When Th₂Zn₁₇ (R3̄m) is calculated with MACE-MPA-0 (machine-learned potential), the bulk modulus is 91 GPa.
When MoSnSi (P3₂12) is calculated with PBEsol, the bulk modulus is 170 GPa.
When Fe₇Co (Im3̄m) is calculated with LDA, the volume is 10.5 Å³ per atom.
We ran PBE on Mg₄GeSiO₈ (F4̄3m) and found that its mean electron effective mass is 0.34 electron masses.